Simulation summary

Formula; Symmetry; Case; Method; Remark; Result
oxidation reaction of GeH(SiH3)(OH)-SiH3 (cluster representation of SiGe) at its Ge–Si bond with the aqueous H2O2/F⁻ system; -; 3 additional explicit water molecules, 1 M preassociated etchant, stepwise oxidation; r2SCAN-D4/SMD//B3LYP-D4; this method missed its lab check; ΔG of the product complex vs. separated reactants (25 °C) -422.9 kJ mol⁻¹
(2×1) Ge(100) with one hydrogen atom chemisorbed on each atom of the surface dimers; -; etch step (*Ge)2(*GeH)GeH + HF(g) + H2O(g) → (*Ge)2GeHF + *GeH2 + H2O(g) (HF breaking the Ge-Ge dimer bond, with H2O as the proton's relay), simulation box with 1.28 nm² in-plane area; rev-vdW-DF2//r2SCAN+rVV10; r2SCAN+rVV10 missed its lab check on barriers; Ea (from the adsorbed state) 1.37 eV
a-GaZnO (Ga:Zn = 1:5); -; "Zn atom (neighbours O at 1.89, 2.00, 2.01 and 2.14 Å; nearest metal Ga at 2.97 Å; 2.6 Å from the defect) at interstitial H (charge +1; as a hydroxyl; nearest metals Zn at 2.6 Å, Zn at 2.6 Å, Zn at 2.7 Å, Zn at 3.1 Å and Ga at 3.4 Å)"; HSE06 ΔSCF on r2SCAN geometries; "not checked against measurements; a learned potential made the glass; includes a lasting rearrangement of the glass; without the cell's charged background, about 0.2 eV higher per unit of positive charge"; ΔBE(Zn 2p) relative to the Zn mean in the defect-free film 0.40 eV
process H2O2 + Si(OH)3(OSiH3) → H2O + Si(OH)2(OOH)(OSiH3) in the aqueous phase; -; 1 M undissociated species in pure water, implicit solvent only; LC-ωPBE-D3(BJ)/SMD//B3LYP-D4; checked against only a few measurements; ΔG of reaction (25 °C) 27.2 kJ mol⁻¹
gaseous Co(CO)2(NO)(py); -; name: dicarbonyl(nitrosyl)(pyridine)cobalt; ωB97X-D3(BJ); -; zero-point energy 3.124 eV
single Mn adatom at a close-packed step on vicinal Ag(100); -; -; transition-state theory on PBEsol with r2SCAN+rVV10's prefactor; the same calculation in r2SCAN+rVV10 missed its lab check on barriers; "adatom jump rate per path on the terrace at 25 °C 390 s⁻¹; adatom jump rate per path on the terrace at 100 °C 39000 s⁻¹; adatom jump rate per path on the terrace at 250 °C 7.4e+06 s⁻¹; adatom jump rate per path on the terrace at 400 °C 1.4e+08 s⁻¹"
non-polar orthorhombic (Pbcn) Hf0.5Zr0.5O2 with Se on 6.25% of the anion sites; -; fully relaxed, single Hf16Zr16O60Se4 SQS; HSE06 on r2SCAN+rVV10 geometries; not checked against measurements; computed energy gap (counting any defect levels) 3.64 eV
gaseous CuF(dmap); -; name: (1-dimethylamino-2-propoxo)fluorocopper; G0W0@ωB97X-D3(BJ)//ωB97X-D3(BJ); not checked against measurements; "binding energy of the occupied level numbered 7 from the HOMO, degenerate sets counted once 11.7 eV; binding energy of the occupied level numbered 8 from the HOMO, degenerate sets counted once 12.1 eV; binding energy of the occupied level numbered 9 from the HOMO, degenerate sets counted once 12.2 eV; binding energy of the occupied level numbered 10 from the HOMO, degenerate sets counted once 12.3 eV; binding energy of the occupied level numbered 11 from the HOMO, degenerate sets counted once 12.6 eV; binding energy of the occupied level numbered 12 from the HOMO, degenerate sets counted once 12.8 eV"
CNTi2; I41/amd; bound O–vacancy pair, with the vacancy on the C site,, 6 Ti adjacent to O, one N atom relocated from its regular position to one of the C sites; DFT-r2SCAN; -; "closest O-Ti contact 2.21 angstrom; off-center displacement of O from the vacancy at the nearest ideal N site 0.02 angstrom"
hydrogenated amorphous silicon (a-Si:H) containing 10% hydrogen (H12Si108 supercell); -; reaction Si-H + H2S → Si-SH + H2 of one molecule with one Si-H bond, at one 1.5 Å bond picked for a low transition state, with the attacked Si bonded to 1 H and 3 Si, and the leaving H to 1 Si, at the transition state; r2SCAN+rVV10; "a learned potential made the glass; the highest of 3 saddles; a higher saddle may lie on the way; the gap nearly closes, so one determinant may be unreliable"; "imaginary vibrational frequency with the remaining glass atoms frozen 181 cm-1; Si–H distance (attacked atom to leaving atom) 3.53 angstrom; internuclear distance r between the attacked silicon and the sulfur of the attacking molecule 2.89 angstrom; separation between the incoming molecule's S and the transferred H 3.46 angstrom; H–H distance between the leaving and transferred atoms 0.75 angstrom"
CZr; Fm-3m; Hf diffusing by the vacancy mechanism, on the Zr sublattice, in a pair with one Zr vacancy; DFT-r2SCAN; "not checked against measurements; a lower resting form isn't counted; a lower path may be missing; activation energies built on it missed their lab check"; "Em (3D) 5.11 eV; highest transition-state energy among the impurity hops, referenced to the ground-state impurity–vacancy complex 5.11 eV"
the reaction CH3CH2OH* → CH3CHOH* + H* on Rh(111) precovered with 3.0 CH2CHCH2 per nm²; -; 1.01 nm² cell; r2SCAN+rVV10//rev-vdW-DF2; "the same calculation in rev-vdW-DF2 missed its lab check on clean surfaces' barriers; the slab's lower magnetic state isn't used"; "intrinsic activation energy of the surface step, from the adsorbed reactant 0.67 eV; reverse barrier height, Eb,rev, from products at infinite separation on the surface 0.61 eV"
XeF2 on θ-TaN(0001) carrying a complete NH overlayer in the lattice sites of the next N layer; -; coverage 1.12 per nm², reacted: split into Xe (unbound) and 2 × HF (with H from the surface, unbound), 2 Xe-F bonds opened; vdW-DF2; "not checked against measurements; an idealized termination"; ΔE_ads, reactive, from the gas phase (exothermic < 0) -3.58 eV
amorphous indium gallium zinc oxide with an atomic ratio of In:Ga:Zn = 4:1:1; -; "In atom (bonded to 5 O; 3.19 Å from the defect) at an O vacancy holding two H (charge +2; as one H on metal and a hydroxyl; the missing O was bonded to 3 In; nearest metals In at 2.1 Å, In at 2.1 Å, In at 2.2 Å, In at 3.0 Å and In at 3.5 Å)"; DFT-r2SCAN; "such values missed their lab check, which had only other elements; a learned potential made the glass; the structure isn't a minimum in HSE06"; "nuclear quadrupole interaction constant C_Q(¹¹⁵In) 243 MHz; electric-field-gradient (EFG) asymmetry η 0.59"
LiO3Ta; R3c; LiNbO3-type phase, biaxial tension in (11-20), εxx = εyy, σzz = 0, z normal to the plane; DFT-r2SCAN; past the first instability in r2SCAN; "average in-plane true stress at 8% biaxial strain 14.6 GPa; average in-plane true stress at 10% biaxial strain 15.5 GPa; average in-plane true stress at 12% biaxial strain 16.4 GPa; average in-plane true stress at 14% biaxial strain 16.9 GPa; average in-plane true stress at 15.2% biaxial strain 17.0 GPa; average in-plane true stress at 16% biaxial strain 16.9 GPa"
amorphous indium gallium zinc oxide with an atomic ratio of In:Ga:Zn = 3:1:1; -; "Zn atom (bonded to 4 O; 3.79 Å from the defect) at interstitial H (charge -1; as a hydroxyl; nearest metals Ga at 2.5 Å, In at 2.6 Å, In at 2.7 Å, Zn at 2.8 Å and In at 2.8 Å)"; HSE06 on r2SCAN geometries; "such values missed their lab check; a learned potential made the glass; it may ionize in a larger cell; metals trap two of the electrons, and in HSE06 such forms are almost never as stable as charge +1"; electric quadrupole interaction constant C_Q(⁶⁷Zn) 31.1 MHz